Calculated properties

formula  symmetry  theory  result
Fe₂Ir₅Ni₃  C2/m  r²SCAN  elastic tensor component C11 471 GPa; elastic tensor component C12 213 GPa; elastic tensor component C13 167 GPa; elastic tensor component C22 375 GPa; elastic tensor component C23 210 GPa; elastic tensor component C33 432 GPa
MnFeAl4  P4/mmm  r²SCAN  average Bader charge of Mn -1.05 e; average Bader charge of Fe -2.42 e; average Bader charge of Al 0.87 e